DFT results

The (110) surface of CsCl-type MgRh (Pm-3m) (6.6 Å film) was studied in DFT-LDA, where its computed energy gap equals 0.00 eV. MgPb (Pmma) was studied in LDA (VWN), where its computed energy gap equals 0.00 eV. A (10-10) film of WN (about 8 Å thick, with Ta for the outermost W) was studied in r²SCAN, where its computed energy gap equals 0.00 eV. Within PBE0@PBE, silver aluminium telluride (I-42d) is found to have a computed energy gap of 2.53 eV. In the lab, AgAlTe2 (I-42d) shows a band gap of 2.2 eV (chalcopyrite).